SrSc6Hf7N14 [#148] / r2SCAN / elastic shear modulus 172 GPa / Young's modulus E 412 GPa
Ca3AuN [#221] / r2SCAN / elastic shear modulus 32 GPa / Young's modulus E 82 GPa
Sr10Ni5O19 [#12] / r2SCAN / elastic shear modulus 67 GPa / Young's modulus E 169 GPa
Y3TaO7 [#20] / r2SCAN / elastic shear modulus 87 GPa / Young's modulus E 218 GPa
Ba5Zn3 [#140] / PBEsol / elastic shear modulus 5 GPa / Young's modulus E 13 GPa
Ca3EuSe2S2 [#139] / r2SCAN+rVV10 / elastic shear modulus 40 GPa / Young's modulus E 97 GPa
NaCrV4O12 [#2] / r2SCAN+U / elastic shear modulus 48 GPa / Young's modulus E 119 GPa
Cs8PdI6 [#221] / r2SCAN+rVV10 / elastic shear modulus 8 GPa / Young's modulus E 19 GPa
TaCo [#221] / r2SCAN / elastic shear modulus 101 GPa / Young's modulus E 263 GPa
Ni2Cu4Sn5 [#15] / LDA / elastic shear modulus 54 GPa / Young's modulus E 141 GPa
LiScZr2N4 [#166] / r2SCAN / elastic shear modulus 95 GPa / Young's modulus E 236 GPa
TaV3Te2 [#12] / PBEsol / elastic shear modulus 62 GPa / Young's modulus E 158 GPa
RuCuAl2 [#123] / r2SCAN / elastic shear modulus 95 GPa / Young's modulus E 242 GPa
Ba2ZnNiO5 [#74] / r2SCAN+U / elastic shear modulus 36 GPa / Young's modulus E 96 GPa
Bi4Se2S [#166] / r2SCAN+rVV10 / elastic shear modulus 19 GPa / Young's modulus E 48 GPa
YNi4Zn [F-43m] / r2SCAN / elastic shear modulus 57 GPa / Young's modulus E 152 GPa